We ran RPBE on Ge3PtSr(100) surface (#107) (remark: on (100), C next to Ge, O to Ge and Sr) and found that its barrier to splitting adsorbed CO2 in RPBE is 1.32 eV, its barrier to splitting gaseous CO2 in RPBE is 0.661 eV and its transition-state energy for splitting CO2 in RPBE is 0.66 eV.
We ran RPBE on CoNiTi2(110) surface (#123) (remark: on (110), C next to Co, O to Ti) and found that its barrier to splitting adsorbed CO2 in RPBE is 0.40 eV and its transition-state energy for splitting CO2 in RPBE is -1.41 eV.
We ran RPBE on As2K2Pd(110) surface (#63) (remark: on (110), C next to K, O to As and K) and found that its barrier to splitting adsorbed CO2 in RPBE is 2.06 eV, its barrier to splitting gaseous CO2 in RPBE is 1.52 eV and its transition-state energy for splitting CO2 in RPBE is 1.52 eV.
We ran RPBE on MnNb3S6(0001) surface (#182) (remark: on (0001), next to Mn) and found that its barrier to splitting adsorbed CO2 in RPBE is 1.51 eV, its barrier to splitting gaseous CO2 in RPBE is 1.307 eV, its energy of CO2's fragments side by side in RPBE is 1.01 eV and its transition-state energy for splitting CO2 in RPBE is 1.31 eV.
When TiV3(001) surface (#129) is calculated with RPBE (remark: on (001), C next to Ti and V, O to Ti), the barrier to splitting adsorbed CO2 in RPBE is 0.37 eV and the transition-state energy for splitting CO2 in RPBE is -2.69 eV.
When GaHf(100) surface (#57) is calculated with RPBE (remark: on (100), next to Hf), the barrier to splitting adsorbed CO2 in RPBE is 0.76 eV and the transition-state energy for splitting CO2 in RPBE is -0.47 eV.
We ran RPBE on Co2Ge2Nd(001) surface (#139) (remark: on the Nd side of (001), C next to Ge and Nd, O to Nd) and found that its barrier to splitting adsorbed CO2 in RPBE is 1.32 eV.
We ran RPBE on the (011) surface of ZrCuZn5 (Pnma) (remark: on (011), C next to Zn, O to Zr) and found that its barrier to splitting adsorbed CO2 in RPBE is 0.17 eV and its transition-state energy for splitting CO2 in RPBE is -0.46 eV.
When LaZn11(210) surface (#141) is calculated with RPBE (remark: on (210), C next to Zn, O to La and Zn), the barrier to splitting adsorbed CO2 in RPBE is 0.49 eV, the barrier to splitting gaseous CO2 in RPBE is 0.185 eV and the transition-state energy for splitting CO2 in RPBE is 0.18 eV.
We ran RPBE on the (001) surface of La2AlGe (Amm2) (remark: on the first side of (001), C next to Al and La, O to La) and found that its barrier to splitting adsorbed CO2 in RPBE is 0.52 eV and its transition-state energy for splitting CO2 in RPBE is -1.25 eV.